Calculated properties

crystal	space group	system	functional	remark	result
A-type La2O3	-	N_O–Zr_La, charge +3, spin 1/2, on the O site with 4 La at a mean 2.39 Å, about C1 symmetry, nucleus: La with 7 O at 2.31 to 2.94 Å and 1 N at 2.70 Å, 2.7 Å from the atom with the most spin	HSE	the isotropic part lacks core polarization	principal ¹³⁹La hyperfine coupling of smallest magnitude 16.9 MHz; intermediate-magnitude principal value of the ¹³⁹La hyperfine tensor 17.8 MHz; largest-magnitude principal value of the ¹³⁹La hyperfine tensor 59.3 MHz
reaction Rh(cod)(Cp)* + O* → Rh(Cp)* + cyclo[CH(O)CH2CH2CHCHCH2CH2CH]* on Rh(111) precovered with 5.1 O per nm²	-	1.57 nm² cell, cod: 1,5-cyclooctadiene	harmonic transition-state theory on r²SCAN+rVV10//rev-vdW-DF2	the same calculation in rev-vdW-DF2 missed its lab check on clean surfaces' barriers; the barrier may be too high, as the path starts above the reactants' lowest state; only an estimate, as no saddle converged; the slab's lower magnetic state isn't used; may be too fast, as any rise to the separated fragments isn't counted	log10 of the forward rate constant in site⁻¹ s⁻¹ at 200 °C and unit coverages -20.7; log10 of the forward rate constant in site⁻¹ s⁻¹ at 300 °C and unit coverages -14.8; log10 of the forward rate constant in site⁻¹ s⁻¹ at 400 °C and unit coverages -10.7
bare GaAs(110)	-	surface Ga atom (bonded to 3 As, and to F of the adsorbate; 2.4 Å below the adsorbate-free surface's top heavy atom) beside reacted ClF3 (split into Cl (on As), F (on As) and 2 × F (on Ga)), coverage 0.74 per nm²	PBEsol ΔSCF on r²SCAN+rVV10 geometries	its lab check passed, but had no case like this; its calibration, in a metal, may not carry over; other products may be lower	E_B(Ga 2p3/2) (adsorbate-free surface E_vac = 0, calibrated to one experimental line) 1122.09 eV
cubic Y2O3	-	point defect W_i, in the lowest form on its migration path	GGA-PBEsol	the supercell may bias an open shell's anisotropy; not checked against measurements	minimum principal component of the elastic dipole tensor, charge state +2, Fermi level at the valence band maximum (positive for expansion) 6.9 eV; intermediate principal double-force moment of the defect (elastic dipole, positive = expansive), charge +2, Fermi level at the top of the valence band 9.1 eV; highest principal component of the elastic dipole tensor, P_max (charge state +2, Fermi level at the valence band maximum, positive for expansion of the host) 14.3 eV
an antiparallel bilayer of GaSe-type GaTe in AbbA CbbC stacking	-	sites lettered from the bottom, anions in capitals	DFT-LDA	not checked against measurements	calculated VBM–CBM gap 0.84 eV
single Ar atom on free-standing 1H-MoSe2 (monolayer), O_Se substitutional defect on the upper face	-	-	HSE06-D3(BJ) on r²SCAN+rVV10 geometries	r2SCAN+rVV10 missed its lab check on the few such cases measured; bonds of the sheet break open; new bonds form within the sheet; assumes that the spin changes freely; partly strain, at r2SCAN+rVV10's lattice constant	sieving barrier relative to the upper-side physisorption well 8.23 eV
Ga7AlAs8	F-43m	Cr on Ga's site, an ordered alloy, on the 4a site with 4 As neighbours at a mean 2.46 Å	HSE	-	shortest Cr–As bond length, q = +1 2.44 Å; distance of the Cr atom from the lattice site, charge +1 0.08 Å; shortest Cr–As bond length, q = 0 2.46 Å; distance of the Cr atom from the lattice site, charge 0 0.04 Å; shortest Cr–As bond length, q = -1 2.47 Å; distance of the Cr atom from the lattice site, charge -1 0.04 Å
amorphous Ga-Zn oxide (Ga:Zn = 5:1)	-	O atom (neighbours Ga at 1.85 Å (which has 4 O), Ga at 1.88 Å (4 O), Ga at 1.93 Å (4 O); 2.43 Å from the defect) at an O vacancy (charge +2; the missing O was bonded to 3 Ga; nearest metals Ga at 2.0 Å, Ga at 2.1 Å, Ga at 2.7 Å, Ga at 2.7 Å and Zn at 3.2 Å), 1 eV broadening, energy scale calibrated to ZnO's measured peak	r²SCAN with half a core hole	such values missed their lab check; a learned potential made the glass	onset energy of the oxygen K-edge NEXAFS spectrum at the 0.25 Mb level 532.84 eV; normalized first moment of the O K-edge XAS spectrum over 528–548 eV 539.15 eV; location of the 1st of 2 maxima in the O K-edge absorption cross-section 535.0 eV; energy of the 2nd of 2 maxima in the oxygen K-edge X-ray absorption spectrum 538.0 eV
gaseous NiO(OH)	-	name: hydroxooxonickel	G0W0@ωB97X-D3(BJ)//ωB97X-D3(BJ)	not checked against measurements	binding energy of occupied level 1, counted from the highest, with levels of like energy grouped 11.1 eV; binding energy of occupied level 2, counted from the highest, with levels of like energy grouped 11.1 eV; binding energy of occupied level 3, counted from the highest, with levels of like energy grouped 11.4 eV; binding energy of occupied level 4, counted from the highest, with levels of like energy grouped 11.5 eV; binding energy of occupied level 5, counted from the highest, with levels of like energy grouped 11.6 eV; binding energy of occupied level 6, counted from the highest, with levels of like energy grouped 11.6 eV
GaSb:Si (F-43m, N_Si = 2.7×10²⁰ cm⁻³, 1.56% of Ga sites)	-	periodic array of neutral dopants, at the undoped r2SCAN+rVV10 lattice, no spin-orbit coupling	TASK on r²SCAN geometries	not checked against measurements	E_V(doped) − E_V(undoped) with the host cores aligned -0.030 eV; fraction of spectral weight preserved at the valence band edge 99 %; atom-projected weight of Si at the valence band edge E_V 0.1 %; host-core-aligned shift of the conduction band minimum (CBM) with doping -0.100 eV; unfolded weight at the conduction band edge E_c 81 %; fraction of the conduction band edge state on silicon 3.7 %
reaction Ir(CH2CH)(C2H4)(acac)* → Ir(C2H4)(acac)* + CH2CH* on Ir(100)	-	acac: acetylacetonate	harmonic transition-state theory on r²SCAN+rVV10//rev-vdW-DF2	the same calculation in rev-vdW-DF2 missed its lab check on barriers	log10 of the forward rate coefficient in s⁻¹ at 200 °C 4.8; log10 of the forward rate coefficient in s⁻¹ at 300 °C 6.3; log10 of the forward rate coefficient in s⁻¹ at 400 °C 7.4; base-10 logarithm of the per-site reverse rate constant in s⁻¹ at 300 °C and unit coverages 1.0
a-GeSe	-	one H2 molecule, at one cell's lowest site, centred 2.91 Å from the nearest atom of the undisturbed glass, closest contact H to Se 2.75 Å	r²SCAN on r²SCAN+rVV10 geometries	not checked against measurements; a learned potential made the glass	incorporation energy E_inc (free-gas reference, negative means bound) 0.09 eV
amorphous In-Ga-Zn oxide (In:Ga:Zn = 5:1:3)	-	O atom (bonded to 2 In, 1 Ga and 1 Zn; 2.69 Å from the defect) at an O vacancy with one H 3.8 Å away (charge -1; as H on metal; the missing O was bonded to 1 Ga and 2 Zn; the metals nearest to the vacant site are In at 1.6 Å, In at 1.8 Å, Zn at 1.9 Å, Zn at 3.5 Å and In at 3.6 Å)	LAK on r²SCAN geometries	such values missed their lab check; a learned potential made the glass; it may ionize in a larger cell; metals trap two of the electrons, and in HSE06 such forms are almost never as stable as charge +1	¹⁷O quadrupolar coupling constant C_Q -3.06 MHz
reactant complex (RC) of the protolysis MoBr4(g) + H2O2(g) → Mo(OOH)Br3(g) + HBr(g)	-	triplet	ωB97M-V//ωB97X-D3(BJ)	not checked against measurements	enthalpy minus the summed enthalpies of the isolated reactants, all at 298 K -56.6 kJ mol⁻¹
initially bare GaN(10-10), after replacing 4.1 N per nm² by 3 F each	-	0.99 nm² cell	r²SCAN+rVV10	-	no. of broken back bonds (whole cell) 0
crystalline GaP (F-43m) containing 6.25 O_P impurities per hundred P sites (1.5×10²¹ cm⁻³)	-	periodic array of neutral dopants, at the undoped r2SCAN lattice, no spin-orbit coupling	LAK on r²SCAN geometries	not checked against measurements; one dopant per cell can't show mixed charge states	number of mobile carriers per dopant in the bands of the host 0.00
otherwise H-saturated Ge(001)(2×1)	-	reaction SiCl3* + H* → SiCl2* + HCl(g) (elimination from an adsorbed fragment; the group's Cl leaves with the other site's H, and its Si atom bonds to that site) at the two atoms of one dimer (Ge-SiCl3 and Ge-H), 2.56 nm² cell	ωB97M-V//r²SCAN+rVV10	not checked against measurements	ΔE_rxn (separated products) 2.36 eV; ΔE_r to the adsorbed product state, prior to desorption 2.09 eV; product desorption energy 0.27 eV
hydroxylated β-Ga2O3(010) surface with 5.8 terminal and 5.8 bridging OH groups per nm²	-	surface O atom (bonded to 2 H and Ga; donating 2 H bonds to O; 0.1 Å below the adsorbate-free surface's top heavy atom) beside reacted MoF6 (split into F5MoO (with O from the slab, on Ga) and F (on Ga)), coverage 0.73 per nm²	r²SCAN ΔSCF on r²SCAN+rVV10 geometries	its lab check passed, but had no case like this; other products may be lower	E_B(O 1s) (adsorbate-free surface E_vac = 0, calibrated to one experimental line) 538.00 eV; O 1s binding energy shift relative to the substrate peak 2.26 eV; initial-state component of the O 1s binding energy shift with respect to the substrate line 1.09 eV; final-state (screening) contribution to the O 1s binding energy shift from the substrate line 1.17 eV
the reaction Ru(PhEt)(chd)* → Ru(PhEt)* + chd* on Ru(10-15) precovered with 1.2 PhEt per nm²	-	1.69 nm² cell, PhEt: ethylbenzene, chd: 1,3-cyclohexadiene	harmonic transition-state theory on RPBE//rev-vdW-DF2	close to its periodic image, so may depend on the cell's size; may be too fast, as any rise to the separated fragments isn't counted	log10 of the reactive sticking probability at 300 °C, assuming no blocking by the layer 0.0
gaseous RuOCl4	-	name: tetrachlorooxoruthenium	r²SCAN-D4//ωB97X-D3(BJ)	not checked against measurements; this method's vertical and adiabatic electronic energies are in an impossible order, so at least one is poor	VIE 10.05 eV; IE_ad (rearranged cation structure) 10.31 eV
an O vacancy near the interface of SiO2 on the polar faces of 4H-SiC	-	1.2 Å into the amorphous SiO2 from interface 2, the C face, (000-1), of 4H-SiC against SiO2, total charge 0, reaction: among the atoms of Si-Si + H2, a step that breaks H-H and forms Si-H and Si-H	r²SCAN+rVV10	one path at one site in one model; a more direct path may be much lower; not checked against measurements	energy of the transition state with respect to the neutral site plus free H2 0.71 eV
amorphous InGaZnO4 with 6.9 OH per nm²	-	Si atom (in ClH2OSi; bonded to H, O and Cl, and to O of the surface) of the adsorbed product of the step O-SiHCl2* + H2O → O-SiHCl(OH)* + HCl (earlier: SiHCl3 binds at O-H and loses Cl as HCl), coverage 0.86 per nm²	PBEsol ΔSCF on r²SCAN+rVV10 geometries	its lab check passed, but had no case like this; one small patch, and a learned potential made the glass; the surface is metastable, as it has a lower form; the product may have lower forms	E_B(Si 2p3/2) (adsorbate-free surface E_vac = 0, calibrated to one experimental line) 106.65 eV
the gas-phase protolysis Ta((CH3)3CN)(N(CH3)2)3 + CH3CH(CH3)OH → Ta(CH3CH(CH3)O)((CH3)3CN)(N(CH3)2)2 + HN(CH3)2	-	-	ωB97M-V//ωB97X-D3(BJ)	this method missed its lab check on activation energies	H(TS) − H(separated reactants) at 298 K on the singlet (S = 0) surface -31.9 kJ mol⁻¹
β-Si3N4	-	Hf_Si–P_Si, charge +1, atom: P with 4 N at 1.60 to 1.66 Å, part of the defect	r²SCAN ΔSCF	such values missed their lab check, which had only other elements	P 2p core-level binding energy shift relative to substitutional P on the Si site in charge state +1 -0.24 eV; initial-state component of the P 2p XPS chemical shift, referenced to phosphorus substituting for silicon in the +1 charge state -0.26 eV; final-state screening term in ΔE_B(P 2p) relative to P_Si(q = +1) 0.02 eV
non-crystalline In-Ga oxide of metal composition In:Ga = 1:2	-	O atom (bonded to 2 In and 2 Ga; 2.40 Å from the defect) at an O vacancy with one H 2.7 Å away (charge -1; as H on metal; the missing O was bonded to 1 In and 2 Ga; the metals nearest to the vacant site are Ga at 0.8 Å, In at 2.3 Å, Ga at 2.8 Å, Ga at 3.2 Å and Ga at 3.5 Å)	HSE06 on r²SCAN geometries	such values missed their lab check; a learned potential made the glass; metals trap two of the electrons, and in HSE06 such forms are almost never as stable as charge +1	¹⁷O quadrupolar coupling constant C_Q 2.51 MHz
amorphous In-Ga-Zn oxide (In:Ga:Zn = 3:2:1)	-	O atom (bonded to 2 In and 1 Ga; 3.15 Å from the defect) at interstitial H (charge -1; as a hydroxyl; nearest metals Ga at 2.5 Å, Ga at 2.6 Å, Ga at 2.6 Å, In at 2.8 Å and In at 2.8 Å)	r²SCAN	not checked against measurements; a learned potential made the glass; it may ionize in a larger cell; metals trap two of the electrons, and in HSE06 such forms are almost never as stable as charge +1; includes a lasting rearrangement of the glass; without the cell's charged background, about 0.2 eV higher per unit of positive charge; with the core hole its sign may differ	O 1s XPS binding energy shift (initial-state approximation) referenced to the mean of all O sites in the defect-free film -0.21 eV; initial-state contribution to the O 1s binding energy shift, referenced to the same atom with no defect present 0.17 eV
(0001) surface of AlN with three fluorine atoms for every four outermost aluminum atoms	-	surface Al atom (bonded to 3 N, and to C of the adsorbate; 1.6 Å below the adsorbate-free surface's top heavy atom) beside reacted ZnEt2 (split into C2H5Zn (on F) and C2H5 (on Al)), coverage 1.00 per nm²	r²SCAN ΔSCF on r²SCAN+rVV10 geometries	its lab check passed, but had no case like this; the slab has an unscreened polarization field; other products may be lower	final-state (screening) contribution to the Al 2p3/2 binding energy shift from the substrate line 0.10 eV
W2C	P-31m	Zr migration by the vacancy mechanism, on W's site, paired with a vacancy of W	optB86b-vdW on r²SCAN geometries	not checked against measurements	solute–vacancy binding energy (positive = attractive) 0.08 eV
gaseous SiPh(OMe)	-	name: methoxo(phenyl)silicon	binary-encounter-Bethe (BEB) theory on G0W0 levels//ωB97X-D3(BJ)	not checked against measurements	Maxwellian electron-impact ionization rate coefficient at T_e = 2 eV 9.3e-16 m³/s; Maxwellian electron-impact ionization rate coefficient at T_e = 3 eV 6.3e-15 m³/s; Maxwellian electron-impact ionization rate coefficient at T_e = 5 eV 3.5e-14 m³/s; Maxwellian electron-impact ionization rate coefficient at T_e = 10 eV 1.7e-13 m³/s
perovskite CaTiO3 with 4 K for Ca and 4 Ta for Ti per 8 formula units	-	one quasi-random cell, stress-free, space group P1	r²SCAN+rVV10	not checked against measurements	average bond length at the Ta sites 1.979 Å; shortest Ta–ligand distance 1.950 Å; effective coordination number (ECN) of tantalum 6; maximum deviation of tantalum from its ideal crystallographic position 0.05 Å; maximum deviation of oxygen from its ideal crystallographic position 0.46 Å
delta-TiN	-	vacancy-assisted diffusion of substitutional vanadium on Ti sites, path: the lowest for long-range travel	GGA-PBEsol	not checked against measurements	barrier height for migration 3.68 eV
α-cristobalite SiO2(101) with 4.9 single silanols per nm²	-	band of the rock of CH3 bonded to C (mixed with the C-C stretch of CH3 bonded to C; the 3rd highest in wavenumber of 5 such; 4 modes per cell) at the reacting site after the step O-SiMe3* + [AlMe2(OiPr)]2 → O-Al2Me3(OiPr)2* + SiMe4 (earlier: SiMe3(NMe2) binds at O-H and loses NMe2 as HNMe2), 1.6 nm² cell	r²SCAN+rVV10	not checked against measurements; the product may have lower forms	IR band intensity per simulation cell (electric field along the surface normal) 6.9 km/mol